DFT results

Ag3PSe4 [C2], temperature: 600, doping: 21
functional: scattering in proportion to the density of states in r2SCAN with spin-orbit coupling
thermoelectric power for 10²¹ electrons/cm³ at 600 K assuming a relaxation time inversely proportional to the density of states: 64 μV/K
Seebeck coefficient at 600 K and a hole concentration of 10²¹ cm⁻³ with a scattering rate proportional to the density of states: 106 μV/K